crystal  symmetry  system  functional  calculated band gap [eV]
PtSTe  P3m1  (11-20) surface, 5.8 Å film  DFT-r2SCAN  0.00